La2Au6In (space group Fm-3m) was studied in LDA (remark: doubtful), where its density of states within about 0.2 eV of the Fermi energy equals 0.547 states/eV per atom.

mitrofanovite Pt3Te4 (space group R-3m) (at 1 GPa) was studied in r²SCAN, where its density of states within about 0.2 eV of the Fermi energy equals 0.308 states/eV per atom.

Within GGA-PBEsol, In4Pb (space group P-3m1) is found to have a density of states within about 0.2 eV of the Fermi energy of 0.446 states/eV per atom, a polycrystalline shear modulus in the Voigt-Reuss-Hill approximation of 3.95 GPa, a Young's modulus (Voigt–Reuss–Hill average) of 11.52 GPa, a C11 of 48.76 GPa, a C12 of 38.66 GPa and a C13 of 43.11 GPa.

Within r²SCAN+D3(BJ), trigonal Ti3S4Te2 (space group P-3m1, no. 164) (-0.75% biaxial strain in the (0001) plane) is found to have a density of states within about 0.2 eV of the Fermi energy of 0.351 states/eV per atom, an E(ε) − E(0) of 1.138 meV atom⁻¹ and an average in-plane stress (tensile positive) of -1.046 GPa.

Within LDA, cubic Mn4WTi (space group F-43m, no. 216) is found to have a density of states within about 0.2 eV of the Fermi energy of 1.618 states/eV per atom.

Within optB86b-vdW, rhombohedral PtPd2CoSe6 (space group R-3, no. 148) is found to have a density of states within about 0.2 eV of the Fermi energy of 0.557 states/eV per atom.

TaReGe (space group P-62m) (on the lattice of TaCrGe) was studied in HSE, where its density of states within about 0.2 eV of the Fermi energy equals 0.518 states/eV per atom.

Within LDA, monoclinic In3AlN3As (space group Pm, no. 6) is found to have a density of states within about 0.2 eV of the Fermi energy of 0.097 states/eV per atom.

rhombohedral Cu3AgS2 (space group R-3m, no. 166) was studied in LAK, where its density of states within about 0.2 eV of the Fermi energy equals 0.056 states/eV per atom.

Within r²SCAN, orthorhombic GaSc2Sb (space group Cmcm, no. 63) (-1.2% uniaxial strain along [001]) is found to have a density of states within about 0.2 eV of the Fermi energy of 0.430 states/eV per atom, an E(ε) − E(0) of 1.091 meV atom⁻¹ and a tension-positive uniaxial stress of -1.217 GPa.

A15 AlV3 (+1% biaxial strain in the (001) plane) was studied in GGA-PBEsol, where its density of states within about 0.2 eV of the Fermi energy equals 1.644 states/eV per atom and its average in-plane stress (tensile positive) equals -0.401 GPa.

Within r²SCAN-L, monoclinic FeRuP2 (space group P21/m, no. 11) (+1% biaxial strain in the (001) plane, other dimensions held) is found to have a density of states within about 0.2 eV of the Fermi energy of 0.388 states/eV per atom, a spin polarisation of the electronic states near the Fermi level of -23.66 % and a maximum local spin moment of 0.487 μB.

tetragonal Li8Ge (space group I4/mmm, no. 139) was studied in HSE12s, where its density of states within about 0.2 eV of the Fermi energy equals 0.271 states/eV per atom.

cubic InLu3C (space group Pm-3m, no. 221) (+1.6% biaxial strain in the (110) plane) was studied in WC, where its density of states within about 0.2 eV of the Fermi energy equals 0.136 states/eV per atom, its E(ε) − E(0) equals 6.614 meV atom⁻¹ and its average in-plane stress (tensile positive) equals 3.348 GPa.

Ru8Cu (space group I4/mmm) was studied in GGA-PBEsol, where its density of states within about 0.2 eV of the Fermi energy equals 0.869 states/eV per atom, its polycrystalline shear modulus in the Voigt-Reuss-Hill approximation equals 179.3 GPa, its Young's modulus (Voigt–Reuss–Hill average) equals 451.0 GPa, its C11 equals 557.5 GPa, its C12 equals 152.9 GPa and its C13 equals 219.2 GPa.

Within r²SCAN+rVV10, monoclinic Sn5Si3Ge2 (space group Cm, no. 8) is found to have a density of states within about 0.2 eV of the Fermi energy of 0.038 states/eV per atom.

orthorhombic Ti2WHfSi4 (space group Pmm2, no. 25) (at 12 GPa) was studied in vdW-DF3-opt2, where its density of states within about 0.2 eV of the Fermi energy equals 0.443 states/eV per atom.

tetragonal Cu3Zr5 (space group P4/mmm, no. 123) (+1% biaxial strain in the (001) plane) was studied in LAK, where its density of states within about 0.2 eV of the Fermi energy equals 0.856 states/eV per atom.

Within r²SCAN, cubic CoPb2PO6 (space group Fm-3m, no. 225) (remark: doubtful: the run may have ended in a false, metastable or unconverged electronic or spin state) is found to have a density of states within about 0.2 eV of the Fermi energy of 0.439 states/eV per atom.

cubic AlCu (space group Pm-3m, no. 221) was studied in GGA-PBEsol, where its density of states within about 0.2 eV of the Fermi energy equals 0.322 states/eV per atom, its mean magnitude of the group velocity on the Fermi surface equals 8.490 10⁵ m/s and its energy relative to the Cmcm phase equals 30.71 meV atom⁻¹.

tetragonal MnPt4Al5 (space group P4/mmm, no. 123) was studied in BEEF-vdW, where its density of states within about 0.2 eV of the Fermi energy equals 0.477 states/eV per atom, its spin polarisation of the electronic states near the Fermi level equals -8.12 % and its maximum local spin moment equals 2.109 μB.

Within TPSS, hexagonal AgCu7 (space group P-6m2, no. 187) is found to have a density of states within about 0.2 eV of the Fermi energy of 0.342 states/eV per atom.

Within OFR2, tetragonal FeMnSi2 (space group P4/mmm, no. 123) is found to have a density of states within about 0.2 eV of the Fermi energy of 0.777 states/eV per atom and a mean magnitude of the group velocity on the Fermi surface of 3.270 10⁵ m/s.

rhombohedral GaZnAg2Y4 (space group R-3m, no. 166) was studied in HSE, where its density of states within about 0.2 eV of the Fermi energy equals 0.513 states/eV per atom.

Within WC, tetragonal InCuCo (space group I4mm, no. 107) (at 12 GPa) is found to have a density of states within about 0.2 eV of the Fermi energy of 0.633 states/eV per atom and a mean magnitude of the group velocity on the Fermi surface of 3.007 10⁵ m/s.

monoclinic HfSbS4 (space group C2/m, no. 12) was studied in rev-vdW-DF2, where its density of states within about 0.2 eV of the Fermi energy equals 0.306 states/eV per atom.

Within GGA-PBEsol, a 2D sheet of Sn3TiSe8 (on the lattice of ZrSn3Se8) is found to have a density of states within about 0.2 eV of the Fermi energy of 0.164 states/eV per atom.

Within GGA-PBEsol, trigonal Sn2AlCo2 (space group P-3m1, no. 164) is found to have a density of states within about 0.2 eV of the Fermi energy of 0.346 states/eV per atom, a polycrystalline shear modulus in the Voigt-Reuss-Hill approximation of 70.85 GPa, a Young's modulus (Voigt–Reuss–Hill average) of 181.7 GPa, a C11 of 219.5 GPa, a C12 of 92.63 GPa and a C13 of 94.22 GPa.

Within optB88-vdW, monoclinic GaIn4P2Sb3 (space group C2, no. 5) is found to have a density of states within about 0.2 eV of the Fermi energy of 0.406 states/eV per atom.

hexagonal Ga2SrAs2 (space group P63/mmc, no. 194) (on the lattice of SrGa2P2) was studied in PBEsol+D3, where its density of states within about 0.2 eV of the Fermi energy equals 0.038 states/eV per atom.

Within r²SCAN, orthorhombic Pt4Ir3 (space group Imm2, no. 44) (on the lattice of Ir3Co4) is found to have a density of states within about 0.2 eV of the Fermi energy of 1.026 states/eV per atom.

Within LDA, CrAu8 (space group I4/mmm) is found to have a density of states within about 0.2 eV of the Fermi energy of 0.350 states/eV per atom, a spin polarisation of the electronic states near the Fermi level of -5.56 % and a maximum local spin moment of 3.632 μB.